Formula  Case  Functional  Average Ga-host bond distance d_avg (surface atomic layer) [angstrom]  d_mean of the Ga–host bonds, Ga in the 2nd atomic layer [angstrom]  Mean Ga–host bond length d_avg at a site in the third atomic layer [angstrom]  Mean Ga-host bond length in the third subsurface layer [angstrom]  Average Ga–host bond length for Ga in the sixth atomic layer [angstrom]
clean InP(110)  neutral Ga atom on In's site, 1.47 nm² cell  r²SCAN+rVV10  2.34  2.40  2.40  2.40  2.40